First-principles data

When alpha-AlNaO₂ (+2.4% biaxial strain in the (0001) plane) is calculated with HSE06@PBE, the computed lowest direct bandgap is 6.150 eV.
When orthorhombic O₃PbTi (Amm2) (-2% biaxial strain in the (100) plane) is calculated with GGA-PBE, the computed lowest direct bandgap is 2.383 eV.
When tetragonal AlAs₃Ga₂ (I-4m2) is calculated with GGA-PBE, the computed lowest direct bandgap is 0.624 eV.
When SnSiO4 (Cmmm) (+1.5% biaxial strain in the (010) plane, other dimensions held) is calculated with GW (G0W0@PBE), the computed lowest direct bandgap is 3.598 eV.
We ran HSEsol on Y2GaInN4 (I-4m2) and found that its computed lowest direct bandgap is 2.561 eV.
When rhombohedral AlO₃Sc (R3c) (-3.6% uniaxial strain along [0001]) is calculated with HSE, the computed lowest direct bandgap is 6.635 eV.
We ran r²SCAN on monoclinic MgO₇Zn₆ (C2/m) (+2.4% uniaxial strain along [010], other dimensions held) and found that its computed lowest direct bandgap is 1.809 eV.
When monoclinic GeO₈Si₂Sn (Pm) (+1% biaxial strain in the (001) plane) is calculated with HSE06@PBE, the computed lowest direct bandgap is 4.078 eV.